Calculated properties

1. ordered Zr0.5Ti0.5GeTe (P4mm): LDA energy of formation -0.77 eV per atom
2. anti-CdI2-type Ti2O (P-3m1), +1.5% shear strain between [11-20] and [1-100]: HSE06 density of states within about 0.2 eV of the Fermi level 0.246 states/eV per atom, mean Fermi velocity 5.344 10⁵ m/s, energy relative to the unstrained cell 1.044 meV/atom, shear stress 1.980 GPa